HSE06 on r2SCAN+rVV10 geometries run on vacancy-compensated Hf-doped rocksalt ZnO (Hf on 4.17% and vacancies on 4.17% of all cation sites), cell and ions relaxed to zero stress, single Zn44Hf2O48 SQS cell (remark: not checked against measurements) finished: ΔE_v relative to wurtzite (anion alignment) = -0.22 eV, conduction band minimum relative to that of the wurtzite phase, anion-aligned = 0.32 eV
HSE06 on r2SCAN+rVV10 geometries run on sphalerite-type GaN with Be and Ge occupying 25% and 25% of the cation sublattice, respectively, cell and ions relaxed to zero stress, single Ga24Be12Ge12N48 SQS cell (remark: not checked against measurements) finished: ΔE_v relative to wurtzite (anion alignment) = -0.27 eV, conduction band minimum relative to that of the wurtzite phase, anion-aligned = -0.07 eV
HSE06 on r2SCAN+rVV10 geometries run on NaCl-type AlN with 16.7% Be and 16.7% Ge substitution on the cation sublattice, cell and ions relaxed to zero stress, single Al32Be8Ge8N48 SQS cell (remark: not checked against measurements) finished: ΔE_v relative to wurtzite (anion alignment) = 0.15 eV, conduction band minimum relative to that of the wurtzite phase, anion-aligned = -0.22 eV
HSE06 on r2SCAN+rVV10 geometries run on zinc-blende-type ZnO alloyed with Hf, with cation-site fractions of 2.08% Hf and 2.08% compensating vacancies, cell and ions relaxed to zero stress, single Zn46HfO48 SQS cell (remark: not checked against measurements) finished: ΔE_v relative to wurtzite (anion alignment) = -0.11 eV, conduction band minimum relative to that of the wurtzite phase, anion-aligned = -0.12 eV
HSE06 on r2SCAN+rVV10 geometries run on zinc blende ZnS with Cd on 41.7% of the cation sites, stress-free, one quasi-random Zn28Cd20S48 cell (remark: not checked against measurements) finished: ΔE_v relative to wurtzite (anion alignment) = -0.02 eV, conduction band minimum relative to that of the wurtzite phase, anion-aligned = -0.07 eV